[SevenNet-l3i5 (machine-learned potential)] strontium zirconium trioxide (SrZrO3) (P4mm): formation energy from the elements = -3.2 eV/atom [observed: SrZrO3 (Pnma): formation enthalpy -1767.3 kJ/mol (298 K)]
[PET-OMat-S (machine-learned potential)] ReMoS4 (P-6m2) (remark: doubtful: it includes the strain energy of another functional's geometry): formation energy from the elements = -0.6 eV/atom
[DFT (PBEsol)] Ag2MnGeSe4 (I-42m) (remark: not the ground state): formation energy from the elements = -0.1 eV/atom
[revPBE] NiPt2CoSi4 (Pm) (remark: doubtful: it includes the strain energy of another functional's geometry): formation energy from the elements = -0.6 eV/atom